Compound, Symmetry, System, Method, Remark, Result
CuAl2, I4/mcm, C migration by the interstitial mechanism, DFT-r2SCAN, not checked against measurements, migration barrier for diffusion along [001] (without zero-point energy) 0.87 eV; migration barrier for diffusion along [001] (with zero-point energy) 0.84 eV
osmium (Os), "P6₃/mmc, No. 194", migration of the oxygen interstitial, DFT-r2SCAN, this method missed its lab check on diffusivities; reaching this path from the most stable site may cost more, migration barrier for diffusion along [001] (without zero-point energy) 1.58 eV; migration barrier for diffusion along [001] (with zero-point energy) 1.55 eV
rhenium (Re), "P6₃/mmc, No. 194", migration of the hydrogen interstitial, DFT-r2SCAN, this method missed its lab check on activation energies, migration barrier for diffusion along [001] (without zero-point energy) 0.45 eV; migration barrier for diffusion along [001] (with zero-point energy) 0.54 eV
dititanium nitride (Ti₂N), "P4₂/mnm, No. 136", migration of the oxygen interstitial, PBEsol on rescaled r²SCAN geometries, not checked against measurements, migration barrier for diffusion along [001] (without zero-point energy) 0.56 eV; migration barrier for diffusion along [001] (with zero-point energy from r2SCAN) 0.55 eV
NbN, P-6m2, H migration by the interstitial mechanism, DFT-r2SCAN, not checked against measurements, migration barrier for diffusion along [001] (without zero-point energy) 1.44 eV; migration barrier for diffusion along [001] (with zero-point energy) 1.35 eV